Calculated properties

formula	symmetry	theory	Ce atomic magnetic moment μ(Ce) [μ_B]	U atomic magnetic moment μ(U) [μ_B]
Na2CeUCl8	P2/m	r²SCAN+U	0.99	2.69